DFT-LDA predicts that In4P3N (P-43m) has a bulk modulus of 82 GPa.